crystal & space group & system & method & remark & result & measured \\
\hline
CoCuInSb & P2/m & - & PBEsol & - & density of states within about 0.2 eV of the Fermi level 0.523 states/eV per atom & - \\
K$_6$AsBi & P-6m2 & - & WC & doubtful: the gap is so narrow that the bands may be crossed or inverted & calculated band gap 0.12 eV & - \\
Ti3HfCN3 & P4/mmm & - & PBEsol & without LO-TO splitting & top optical phonon 721 cm-1 & - \\
Zr$_2$InN MAX phase & - & - & PET-OMat-S (machine-learned potential) & - & volume 17.7 Å³/atom & - \\
ZnIn$_2$Se$_4$ (zinc indium selenide) & R3m & +3% (0001) biaxial strain, out-of-plane dimension fixed & r2SCAN+D3(BJ) & - & energy relative to the unstrained cell 17.42 meV/atom; mean in-plane stress, positive in tension 3.422 GPa & - \\
CsMg$_3$CdAs$_3$ & Pmm2 & - & r2SCAN & - & bulk modulus 30 GPa & - \\
copper zinc germanium sulfide & Fmm2 & - & HSE06 & - & volume 18.8 Å³/atom & - \\
PbMn$_2$Cl$_6$ & P-31m & [0001] axis strained uniaxially by -1% & PBEsol & - & mean transverse strain 0.312 % & - \\
ordered HfIrCoIn$_{0.5}$Ga$_{0.5}$ & P-4m2 & - & PET-OMat-S (machine-learned potential) & - & elastic constant C44 66.22 GPa; Poisson's ratio (Hill average) 0.330; longitudinal speed of sound in a polycrystal 4.262 km/s; transverse speed of sound in a polycrystal 2.149 km/s; elastic Debye temperature 284.5 K & - \\
Sc4AlSiNO8 & P21/c & - & PBEsol & doubtful & hole mass (harmonic mean over directions) 3.533 m_e & - \\
Mo$_2$PtS$_6$ & P-3m1 & lattice parameters set to Zr$_2$PtS$_6$ values & LDA & - & density of states within about 0.2 eV of the Fermi level 0.554 states/eV per atom & - \\
Ir$_3$AgCu$_2$Al$_2$ & Pmmm & - & HSE06 & - & calculated band gap 0.00 eV & - \\
CrRhPtPd & P4mm & +3% (100) biaxial strain, out-of-plane dimension fixed & r2SCAN & - & net moment 0.00 μB/atom & - \\
NbWZr$_2$S$_8$ & P3m1 & pressurized to 0.5 GPa & HSE06+D3(BJ) & - & volume 19.1 Å³/atom & - \\
CrRh2Pb & I4/mmm & on the lattice of CrRh2Sn & MS0 & - & density of states within about 0.4 eV of the Fermi level 0.364 states/eV per atom; largest spin moment on one atom 2.934 μB & - \\
SnBrI & Pnma & - & rVV10 & - & calculated smallest direct gap 2.252 eV & - \\
Ba$_2$HfSe$_4$ & I4/mmm & - & PBEsol & - & volume 30.1 Å³/atom & - \\
NbMoSi$_2$C$_4$ & P3m1 & - & r2SCAN & doubtful: it includes the strain energy of another functional's geometry & energy of formation 0.04 eV/atom & - \\
Sc2CuInO5 & P3m1 & at 9 GPa & HSE06 & - & calculated band gap 0.32 eV & - \\
LiO (dilithium peroxide) & P6$_3$/mmc & from an initial WZ structure & MS2 & - & energy of formation -0.80 eV/atom & Li2O2 (hexagonal, P63/mmc): formation enthalpy = -636 kJ/mol \\
SrTiH$_4$ & R-3m & - & PBEsol+DMFT & - & largest lasting moment of a d shell in the paramagnet 0.551 μB; largest instantaneous moment of a d shell 1.767 μB; mass enhancement of the quasiparticles 1.620 & - \\
B$_2$AsSb & R3m & - & PET-MAD-S 1.6 (machine-learned potential) & - & shear modulus (Hill average) 96.16 GPa; Young's modulus (Hill average) 226.7 GPa; elastic constant C11 252.7 GPa; elastic constant C12 56.85 GPa; elastic constant C13 38.43 GPa; elastic constant C33 285.7 GPa & - \\
ordered In$_{0.2}$Ga$_{0.8}$P$_{0.8}$Sb$_{0.2}$ & Imm2 & under biaxial strain of +2% in the (001) plane & r2SCAN & - & calculated smallest direct gap 0.525 eV & - \\
PbSnSeTe & P4mm & - & r2SCAN & - & energy of formation -0.44 eV/atom & - \\
GaAl$_4$BP$_6$ & P3m1 & - & PET-OMAD-S (machine-learned potential) & - & bulk modulus 88 GPa & - \\
Ag2HgSnSe4 & Pmn21 & +3% uniaxial strain along [010] & r2SCAN & - & energy relative to the unstrained cell 2.775 meV/atom; uniaxial stress, positive in tension 1.093 GPa & - \\
Co$_4$Ag$_3$Al & Cm & nonmagnetic calculation & r2SCAN & - & volume 13.2 Å³/atom & - \\
CdIrNiGa & F-43m & - & LDA & - & energy of formation -0.09 eV/atom & - \\
Cu$_2$ZnGeSTe$_3$ & Amm2 & - & PET-MAD-S 1.6 (machine-learned potential) & - & volume 25.0 Å³/atom & - \\
SrTa2O6 & P4/mmm & +2% biaxial strain in the (001) plane, other dimensions held & PBEsol & doubtful & hole mass (harmonic mean over directions) 1.475 m_e & - \\
Sr$_2$FeTaO$_6$ & P4/mmm & - & mBEEF & doubtful: the k-mesh, or the interpolation on it, may be too coarse & largest spin moment on one atom 4.013 μB & - \\
Cu$_8$InSn$_2$ & C2/m & - & HSE06 & - & calculated band gap 0.00 eV & - \\